Calculated properties

compound & space group & method & volume-normalized absorption cross section of a small nanosphere in water (400–700 nm) [μm²/μm³] & volume-normalized absorption cross section of a small nanosphere in water (700–1350 nm) [μm²/μm³] \\
\hline
ZrOsP & #62 & r2SCAN & 10 & 3.0 \\
HoNi2Ge2 & #139 & r2SCAN & 20 & 8.3 \\